Computed values

rev-vdW-DF2 run on surface-bound CN on the Ni-terminated (100) plane of delta-phase Ni2Si (unit-cell axes b < a < c), 1.05 nm² cell (remark: not checked against measurements) finished: average formation energy ΔE_form per adsorbed species at 1.0 adsorbates/nm², with gaseous CH4, NH3 and H2 as references = 1.95 eV, average formation energy ΔE_form per adsorbed species at 1.9 adsorbates/nm², with gaseous CH4, NH3 and H2 as references = 1.98 eV, average formation energy ΔE_form per adsorbed species at 2.9 adsorbates/nm², with gaseous CH4, NH3 and H2 as references = 2.22 eV, average formation energy ΔE_form per adsorbed species at 3.8 adsorbates/nm², with gaseous CH4, NH3 and H2 as references = 2.38 eV, average formation energy ΔE_form per adsorbed species at 4.8 adsorbates/nm², with gaseous CH4, NH3 and H2 as references = 2.44 eV, average formation energy ΔE_form per adsorbed species at 5.7 adsorbates/nm², with gaseous CH4, NH3 and H2 as references = 2.52 eV
optB88-vdW//rev-vdW-DF2 run on O/ScSi(010) (adatom layer, Sc/Si-terminated surface, c < a < b), 1.16 nm² cell (remark: not checked against measurements; the surface itself rearranges; the program warned about an electronic state; may be far too high, as forms that rebuild the surface were set aside) finished: mean reaction energy per adsorbate for forming the adlayer from O2(g), at 15.5 nm⁻² = -4.37 eV